First-principles data

At the DFT (r2SCAN) level, a Zn atom (bonded to 4 O at 1.91 to 2.12 Å) in amorphous InGaZnO4 (cooled at 3 K/ps) (defect-free, quenched sample 7) (remark: such values missed their lab check; a learned potential made the glass; the sign means little, as η is near 1) shows an electric quadrupole interaction constant C_Q(⁶⁷Zn) of 22.7 MHz and a ηQ of 0.94.